{"compound": "Y2Rh2In", "space_group": "Immm", "system": "(010) surface, 8.7 Å film", "method": "r2SCAN+D3(BJ)", "WF [eV]": 3.7}